Cd2SSe (I41/amd) (-1.5% biaxial strain in the (001) plane) was studied in HISS, where its theoretical band gap equals 0.96 eV.